Calculated properties

Compound  Space group  System  Theory  Energy gap E<sub>g</sub> of the r²SCAN calculation used as input to G₀W₀ [eV]
monoclinic TiFe<sub>3</sub>Na<sub>3</sub>O<sub>8</sub>  P2/m, No. 10  start: r²SCAN  DFT (r2SCAN)  1.24